* defect chalcopyrite Al₂HgSe₄: perturbation theory for the dielectric response (r2SCAN) electronic permittivity behind the polarons 6.43
* ThHg in P4/mmm: r2SCAN formation energy -0.28 eV per atom
* CsCuCdI6 in P2, gap: HSE06: the Bethe-Salpeter equation (on r2SCAN's bands) binding energy of the lowest singlet exciton by the Bethe-Salpeter equation 0.454 eV, height of the first bright exciton above the lowest singlet 0.000 meV, separation of the lowest singlet from the first that isn't dark 0.000 meV, total oscillator strength of the first bright exciton 3.76 per nm³, best-polarised oscillator strength of the first bright exciton 11.3 per nm³, height of the lowest singlet exciton above the lowest triplet 96.4 meV
* ordered Hf₀.₅Ti₀.₅O₂ in P-4m2: r2SCAN density 7.68 g/cm³, cohesive energy 7.16 eV/atom; vs experimental value: Hf0.5Ti0.5O2 (Pbcn): density 7.21 g/cm³